Q: What does GGA-PBEsol give for Sr2HfZrP4 (P2/m, monoclinic) (remark: without LO-TO splitting)?
A: The highest phonon wavenumber at q = 0 (without LO–TO splitting) is 322 1/cm.

Task: estimate the GGA-PBEsol result for NbW4Mo (C2/m, monoclinic) (at 4 gigapascals) (remark: without LO-TO splitting).
Answer: highest phonon wavenumber at q = 0 (without LO–TO splitting) 278 1/cm

Q: What does GGA-PBEsol give for TiPd7 (Fm-3m) (+1.5% biaxial strain in the (001) plane) (remark: without LO-TO splitting)?
A: The highest phonon wavenumber at q = 0 (without LO–TO splitting) is 238 1/cm.

Q: What does SevenNet-0+D3(BJ) (machine-learned potential) give for Ca2AlSbO6 (C2/m, monoclinic) (remark: without LO-TO splitting)?
A: The highest phonon wavenumber at q = 0 (without LO–TO splitting) is 783 1/cm.